Computed values

HSE06+SOC gives cubic indium nitride a undoped Seebeck coefficient with scattering by density of states (300 K) of -698 μV/K, a undoped Seebeck coefficient with scattering by density of states (600 K) of -302 μV/K and a undoped Seebeck coefficient with scattering by density of states (900 K) of -181 μV/K.